Simulation summary

Q: What does DFT-r2SCAN give for Rh_i in amorphous Sc2O3 (charge state 0, averaged over the lowest-energy site in each cell) (remark: this method missed its lab check; a learned potential made the glass)?
A: The nearest-neighbor distance of Rh is 2.12 Å.